## Y₃AlO₆ in Cm, monoclinic, (001)-plane biaxial strain: -1.2%
PBEsol results
maximum distance from Y to its first-shell neighbors: 2.463 Å
strain perpendicular to the (001) plane: 0.608 %

## YScIn2N4 in P2/m, +1% uniaxial strain along [100]
PBEsol results
maximum distance from Y to its first-shell neighbors: 2.354 Å
mean lateral strain ε_lat: -0.258 %